Calculated properties

rhombohedral Be₃HgS₃Se [R3m] by PET-MAD-S 1.6+D3(BJ) (machine-learned potential) => elastic constant C44 39.27 GPa, Poisson's ratio (Hill average) 0.285, longitudinal speed of sound in a polycrystal 5.215 km/s, transverse speed of sound in a polycrystal 2.857 km/s, elastic Debye temperature 368.0 K